Computed values

the Boltzmann equation for a metal (r2SCAN, scaled by Ziman's formula, with PBEsol's spin-orbit correction) run on Sc₂HfB₆ (space group P6/mmm), spin-orbit: if heavy finished: phonon-limited resistivity at 77 K from the Ziman formula (r2SCAN, including any spin-orbit correction) = 0.34 micro-ohm cm